[vdW-DF3-opt1] Al1 Ni1 Sc2, (110) film, about 9 Å thick, with In for the outermost Al: E_vac − EF = 4.0 eV
[WC] Co8 P8 Se3 Te5 [P1] (remark: doubtful: it includes the strain energy of another functional's geometry): E_form = -0.4 eV/atom
[MACE-MPA-0 (machine-learned potential)] Pt3 Rh1(1 1 0) surface [P4/mmm], 5.8 Å film: surface energy per unit area = 2.0 J/m²
[optB88-vdW] Au1 Ga4 Ge3 Sr2 [P-4m2], neutral Sr_i, 40-atom cell: average DOS within approximately ±0.4 eV of the Fermi level = 0.324 states/eV per atom